Simulation summary

Compound & Space group & Functional & Remark & E − E(Cm order, 80% unlike pairs) [meV/atom] \\
\hline
CoRu$_5$Nb$_2$Ta$_2$ & C2/m, monoclinic & HSE06 & doubtful: it includes the strain energy of another functional's geometry & 3.218 \\